[transition-state theory on rev-vdW-DF2] single Cr adatom on the adsorbate-free Ti-terminated TiN(111) face (remark: the same calculation in r2SCAN+rVV10 missed its lab check on barriers; the program warned about an electronic state): per-path rate constant for hopping in the lowest-barrier direction at 25 °C = 2e+10 s⁻¹, per-path rate constant for hopping in the lowest-barrier direction at 100 °C = 5.1e+10 s⁻¹
[transition-state theory on PBEsol with r²SCAN+rVV10's prefactor] Ag/Cl/Si(100)-(2×1) (single Ag adatom, one Cl per dimer atom) (remark: the same calculation in r2SCAN+rVV10 missed its lab check on barriers; only a scale, as the barrier is under 3 kT): per-path rate constant for hopping in the lowest-barrier direction at 400 °C = 6.6e+10 s⁻¹
[transition-state theory on RPBE with r²SCAN+rVV10's prefactor] one Cu atom adsorbed on two W monolayers grown pseudomorphically on Mo(110) (remark: not checked against measurements; the added element's arrangement is assumed): per-path rate constant for hopping in the lowest-barrier direction at 25 °C = 5.1e+07 s⁻¹, per-path rate constant for hopping in the lowest-barrier direction at 100 °C = 3.6e+08 s⁻¹, per-path rate constant for hopping in the lowest-barrier direction at 250 °C = 3.4e+09 s⁻¹, per-path rate constant for hopping in the lowest-barrier direction at 400 °C = 1.2e+10 s⁻¹
[transition-state theory on PBEsol with r²SCAN+rVV10's prefactor] a single Cu adatom on Cu(111) under 1.5% of biaxial tension (remark: not checked against measurements; only a scale, as the barrier is under 3 kT): per-path rate constant for hopping in the lowest-barrier direction at 25 °C = 1.7e+11 s⁻¹, per-path rate constant for hopping in the lowest-barrier direction at 100 °C = 2.8e+11 s⁻¹, per-path rate constant for hopping in the lowest-barrier direction at 250 °C = 4.9e+11 s⁻¹, per-path rate constant for hopping in the lowest-barrier direction at 400 °C = 6.8e+11 s⁻¹
[transition-state theory on RPBE with r²SCAN+rVV10's prefactor] a single Pd adatom on one layer of pseudomorphic Pd on Ru(0001) (remark: not checked against measurements; the added element's arrangement is assumed; only a scale, as the barrier is under 3 kT): per-path rate constant for hopping in the lowest-barrier direction at 25 °C = 8.7e+10 s⁻¹, per-path rate constant for hopping in the lowest-barrier direction at 100 °C = 1.6e+11 s⁻¹, per-path rate constant for hopping in the lowest-barrier direction at 250 °C = 3e+11 s⁻¹, per-path rate constant for hopping in the lowest-barrier direction at 400 °C = 4.3e+11 s⁻¹
[transition-state theory on RPBE with r²SCAN+rVV10's prefactor] a single Cu adatom on W(110) with Ir in a quarter of its top layer (remark: not checked against measurements; the added element's arrangement is assumed): per-path rate constant for hopping in the lowest-barrier direction at 25 °C = 2.1e+07 s⁻¹, per-path rate constant for hopping in the lowest-barrier direction at 100 °C = 2e+08 s⁻¹, per-path rate constant for hopping in the lowest-barrier direction at 250 °C = 2.7e+09 s⁻¹, per-path rate constant for hopping in the lowest-barrier direction at 400 °C = 1.2e+10 s⁻¹
[transition-state theory on PBEsol with r²SCAN+rVV10's prefactor] a single Mo adatom on Ta(110) with Si in a quarter of its top layer (remark: not checked against measurements; the added element's arrangement is assumed): per-path rate constant for hopping in the lowest-barrier direction at 25 °C = 1.3e-18 s⁻¹, per-path rate constant for hopping in the lowest-barrier direction at 100 °C = 1.8e-12 s⁻¹, per-path rate constant for hopping in the lowest-barrier direction at 250 °C = 2e-05 s⁻¹, per-path rate constant for hopping in the lowest-barrier direction at 400 °C = 0.16 s⁻¹
[transition-state theory on r²SCAN+rVV10 with RPBE's prefactor] a single Ru adatom on Co(0001) with Cr in a quarter of its top layer (remark: not checked against measurements; functionals disagree on its spin; the added element's arrangement is assumed): per-path rate constant for hopping in the lowest-barrier direction at 25 °C = 32 s⁻¹, per-path rate constant for hopping in the lowest-barrier direction at 100 °C = 4900 s⁻¹, per-path rate constant for hopping in the lowest-barrier direction at 250 °C = 1.5e+06 s⁻¹, per-path rate constant for hopping in the lowest-barrier direction at 400 °C = 3.6e+07 s⁻¹
[transition-state theory on r²SCAN+rVV10] single Cu adatom on a single pseudomorphic layer of Ru on Ir(111) (remark: not checked against measurements; the program warned about an electronic state; the added element's arrangement is assumed): per-path rate constant for hopping in the lowest-barrier direction at 25 °C = 8.6e+09 s⁻¹, per-path rate constant for hopping in the lowest-barrier direction at 100 °C = 2.6e+10 s⁻¹, per-path rate constant for hopping in the lowest-barrier direction at 250 °C = 9.4e+10 s⁻¹
[transition-state theory on PBEsol] single Cu atom adsorbed on Rh(111) at a biaxial strain of −1.5% (remark: not checked against measurements): per-path rate constant for hopping in the lowest-barrier direction at 25 °C = 2.1e+10 s⁻¹, per-path rate constant for hopping in the lowest-barrier direction at 100 °C = 5.2e+10 s⁻¹